Computed values

Within HSE06, a Ca dopant on an Y site complexed with an O monovacancy in C-type Y2O3 (charge 0, spin 1/2, on the Y site with 6 O at a mean 2.28 Å, about C1 symmetry, nucleus: Ca with 5 O at 2.27 to 2.36 Å, part of the defect, 4.22 Å from the atom with the most spin) (remark: the isotropic part lacks core polarization) is found to have a smallest principal ⁴³Ca hyperfine interaction constant by absolute value of -18.0 MHz, a principal ⁴³Ca hyperfine coupling of middle magnitude of -18.0 MHz and a ⁴³Ca principal hyperfine constant A3 (largest in magnitude) of -25.1 MHz. Within HSE06, a Ca dopant on an Al site in α-Al2O3 (charge 0, spin 1/2, about C1 symmetry, nucleus: Ca with 6 O at 2.08 to 2.31 Å, part of the defect, 2.15 Å from the atom with the most spin) (remark: the isotropic part lacks core polarization) is found to have a smallest principal ⁴³Ca hyperfine interaction constant by absolute value of -7.77 MHz, a principal ⁴³Ca hyperfine coupling of middle magnitude of -7.79 MHz and a ⁴³Ca principal hyperfine constant A3 (largest in magnitude) of -19.3 MHz.